Formula & Symmetry & Case & Functional & Remark & Result \\
\hline
GaAl₂PAs₂ & P3m1 & (0001)-plane biaxial strain: +2.4% & DFT-r2SCAN & - & cell parameter a 4.059 Å; c-axis lattice parameter 9.596 Å; theoretical density 3.693 g/cc; average nearest-neighbor distance 2.429 Å; shortest P–neighbor distance in the first coordination shell 2.376 Å; longest P bond length in the first coordination shell 2.447 Å \\
MgTaZn2 & Fm-3m & - & HSE12 & - & N(E) within ~0.2 eV of EF 0.659 states/eV per atom; Fermi-surface average of vF 4.293 10⁵ m/s; GH 24.43 GPa; aggregate Young's modulus Y (VRH) 67.97 GPa; elastic stiffness constant C11 108.9 GPa; elastic stiffness constant C12 101.8 GPa \\
calcium metagermanate perovskite & Pnma & - & DFT-PBEsol & without LO-TO splitting & top zone-centre optical mode 751 cm⁻¹ \\
Ga₆N₅As & P31m & - & WC & doubtful: it includes the strain energy of another functional's geometry & formation enthalpy -0.5 eV per atom \\
YScCuAg & F-43m & - & optB88-vdW & - & N(E) within ~0.2 eV of EF 0.691 states/eV per atom; Fermi-surface average of vF 4.396 10⁵ m/s \\
SrPdBr₆ & R-3 & - & DFT-r2SCAN & - & average volume per atom 31 Å³/atom \\
La₃CoSb & Pm-3m & - & DFT-r2SCAN & - & average volume per atom 29 Å³/atom \\
MnNiSe₂ & P-4m2 & - & rVV10 & - & N(E) within ~0.2 eV of EF 0.666 states/eV per atom; Fermi-surface average of vF 2.450 10⁵ m/s; spin polarisation in the vicinity of the Fermi level 46.28 %; GH 23.64 GPa; aggregate Young's modulus Y (VRH) 61.19 GPa; elastic stiffness constant C11 114.4 GPa \\
TiZrSb & I4mm & - & DFT-r2SCAN & - & resistivity–mean free path product in the basal plane 19.20 10⁻¹⁶ Ω m²; ρ0λ along c 9.656 10⁻¹⁶ Ω m² \\
Cs₂CoCl₅F & I4mm & - & DFT-PBEsol & - & total magnetic moment per atom 0.1 μB per atom \\
BaSr₂Ca₃Si₂Cl₄ & C2 & - & DFT-HSE06 & doubtful & CBM effective mass 0.45 m0 \\
V₉TiRe₂ & Cmmm & - & OFR2 & doubtful: it includes the strain energy of another functional's geometry & ΔH_mix relative to V₃Re (P4/mmm) and V₃Ti (P4/mmm) -1.236 meV per atom \\
HfTa₂Mo & P4/mmm & - & N12 & - & average volume per atom 18 Å³/atom \\
ordered Sn₀.₁Ge₀.₉ & Cm & - & DFT (LDA) & - & N(E) within ~0.2 eV of EF 0.036 states/eV per atom \\
ZnHg₃SSeTe₂ & Cm & - & DFT-PBEsol & - & average volume per atom 29 Å³/atom \\
CsRb₂VO₄ & I-42m & at 2.5 GPa & DFT-r2SCAN & without LO-TO splitting & top zone-centre optical mode 840 cm⁻¹ \\